First-principles data

With r2SCAN-D4/SMD//B3LYP-D4, we obtain for the cleavage of the Sc–N bond by aqueous F⁻ in the Sc(OH)2(H2O)-NHSc(OH)2(H2O) cluster model of ScN (1 M etchant, 3 more waters treated explicitly, bond from the metal to the incoming group forms first) (remark: this method missed its lab check; the metal has fewer neighbors than in many solids, so may react far more easily than its film; the metal may hold too few waters; ωB97M-V's barriers on metals are below measured ones; forms with a further bridge, which can be much lower, were left out) a Gibbs energy barrier at 25 °C (largest rise from the reactants or any minimum reached first) of 36.6 kJ/mol and a log10 of the Eyring rate per bond in s⁻¹ (25 °C, 1 mol/L of etchant) of 6.4.